Calculated properties

amorphous In-Zn oxide (In:Zn = 5:1) / TASK (remark: a learned potential made the glass; this method's gaps are too narrow, to judge by measurements; larger cells give narrower gaps) / calculated gap measured between the tail states: 1.71 eV
amorphous In-Ga-Sn oxide (In:Ga:Sn = 4:1:1) / DD-RSH-CAM (Thomas-Fermi range) (remark: a learned potential made the glass; not checked against measurements; this method's gaps are too wide, to judge by measurements on In-Ga-Zn oxides; larger cells give narrower gaps) / calculated gap measured between the tail states: 3.62 eV
amorphous GaZnO_x with Ga/Zn = 2/1 (atomic ratio) / DD-RSH-CAM (Thomas-Fermi range) (remark: a learned potential made the glass; this method's gaps are too wide, to judge by measurements; larger cells give narrower gaps) / calculated gap measured between the tail states: 5.25 eV
amorphous-phase Ta3N5 / r2SCAN+rVV10 (remark: a learned potential made the glass) / calculated gap including Urbach-type tail states: 1.70 eV
amorphous GaZnO_x with Ga/Zn = 5/1 (atomic ratio) / DD-RSH-CAM (Thomas-Fermi range) (remark: a learned potential made the glass; this method's gaps are too wide, to judge by measurements; larger cells give narrower gaps) / calculated gap measured between the tail states: 5.53 eV
amorphous indium gallium zinc oxide with In:Ga:Zn = 3:1:2 / DD-PBE0 (remark: a learned potential made the glass; larger cells give narrower gaps) / calculated gap measured between the tail states: 2.98 eV
amorphous InSnO_x with In/Sn = 9/1 (atomic ratio) / DD-RSH-CAM (Thomas-Fermi range) (remark: a learned potential made the glass; not checked against measurements; this method's gaps are too wide, to judge by measurements on In-Ga-Zn oxides; larger cells give narrower gaps) / calculated gap measured between the tail states: 3.24 eV
amorphous GeO2 / HSE06 on r2SCAN+rVV10 cells (remark: a learned potential made the glass) / calculated gap including Urbach-type tail states: 5.33 eV
amorphous indium gallium tin oxide with In:Ga:Sn = 1:1:1 / HISS (remark: a learned potential made the glass; not checked against measurements; larger cells give narrower gaps) / calculated gap measured between the tail states: 3.46 eV
amorphous-phase Zr2Al2O7 / HSE06 on r2SCAN+rVV10 cells (remark: a learned potential made the glass) / calculated gap including Urbach-type tail states: 5.40 eV
amorphous InSiO_x with In/Si = 14/1 (atomic ratio) / HSE (remark: a learned potential made the glass; not checked against measurements; this method's gaps are too narrow, to judge by measurements on In-Ga-Zn oxides; larger cells give narrower gaps) / calculated gap measured between the tail states: 2.09 eV
amorphous indium gallium zinc oxide with In:Ga:Zn = 3:2:1 / DD-PBE0 (remark: a learned potential made the glass; larger cells give narrower gaps) / calculated gap measured between the tail states: 3.27 eV
amorphous indium tin zinc oxide with In:Sn:Zn = 4:1:1 / HSE (remark: a learned potential made the glass; not checked against measurements; this method's gaps are too narrow, to judge by measurements on In-Ga-Zn oxides; larger cells give narrower gaps) / calculated gap measured between the tail states: 1.97 eV
amorphous SiO2 of low density / HSE06 on r2SCAN+rVV10 cells (remark: the glass is a bond-switching model) / calculated gap including Urbach-type tail states: 7.53 eV
amorphous SiOₓ with x = 1.75 / HSE06 on r2SCAN+rVV10 cells (remark: the glass is a bond-switching model) / calculated gap including Urbach-type tail states: 5.78 eV
amorphous InGaZnO4 / PBEsol on r2SCAN+rVV10 cells (remark: a learned potential made the glass) / calculated gap including Urbach-type tail states: 0.96 eV
amorphous-phase SrTiO3 / PBEsol on r2SCAN+rVV10 cells (remark: a learned potential made the glass) / calculated gap including Urbach-type tail states: 3.17 eV
amorphous-phase LaAlO3 / HSE06 on r2SCAN+rVV10 cells (remark: a learned potential made the glass) / calculated gap including Urbach-type tail states: 5.20 eV
amorphous In-Ga oxide (In:Ga = 1:5) / G₀W₀@r2SCAN (remark: a learned potential made the glass; larger cells give narrower gaps) / calculated gap measured between the tail states: 3.72 eV
amorphous InSnO_x with In/Sn = 5/1 (atomic ratio) / TASK (remark: a learned potential made the glass; not checked against measurements; this method's gaps are too narrow, to judge by measurements on In-Ga-Zn oxides; larger cells give narrower gaps) / calculated gap measured between the tail states: 1.82 eV
amorphous In-W oxide (In:W = 5:1) / DD-PBE0 (remark: a learned potential made the glass; not checked against measurements; larger cells give narrower gaps) / calculated gap measured between the tail states: 3.59 eV
amorphous indium gallium zinc oxide with In:Ga:Zn = 4:2:3 / DD-RSH-CAM (Thomas-Fermi range) (remark: a learned potential made the glass; this method's gaps are too wide, to judge by measurements; larger cells give narrower gaps) / calculated gap measured between the tail states: 3.87 eV
amorphous Ga-Zn oxide (Ga:Zn = 1:1) / DD-PBE0 (remark: a learned potential made the glass; larger cells give narrower gaps) / calculated gap measured between the tail states: 4.21 eV
amorphous GeSe / DD-PBE0 on r2SCAN+rVV10 cells (remark: a learned potential made the glass) / calculated gap including Urbach-type tail states: 1.30 eV
amorphous-phase La2Hf2O7 / DD-PBE0 on r2SCAN+rVV10 cells (remark: a learned potential made the glass) / calculated gap including Urbach-type tail states: 5.84 eV
amorphous InTiO_x with In/Ti = 5/1 (atomic ratio) / HSE (remark: a learned potential made the glass; not checked against measurements; this method's gaps are too narrow, to judge by measurements on In-Ga-Zn oxides; larger cells give narrower gaps) / calculated gap measured between the tail states: 2.66 eV
silicon-rich hydrogenated amorphous silicon nitride (SiN:H) with 13% H / HSE06 on r2SCAN+rVV10 cells (remark: the glass is a bond-switching model) / calculated gap including Urbach-type tail states: 3.29 eV
amorphous-phase As2Se3 / HSE06 on r2SCAN+rVV10 cells (remark: a learned potential made the glass) / calculated gap including Urbach-type tail states: 2.00 eV
amorphous In-Ga-Zn oxide (In:Ga:Zn = 10:1:1) / DD-PBE0 (remark: a learned potential made the glass; larger cells give narrower gaps) / calculated gap measured between the tail states: 2.74 eV
amorphous indium gallium zinc oxide with In:Ga:Zn = 4:1:1 / G₀W₀@r2SCAN (remark: a learned potential made the glass; larger cells give narrower gaps) / calculated gap measured between the tail states: 2.52 eV
amorphous ZnSnO3 / HSE06 on r2SCAN+rVV10 cells (remark: a learned potential made the glass) / calculated gap including Urbach-type tail states: 2.41 eV
amorphous-phase MgSiO3 / HSE06 on r2SCAN+rVV10 cells (remark: a learned potential made the glass) / calculated gap including Urbach-type tail states: 5.57 eV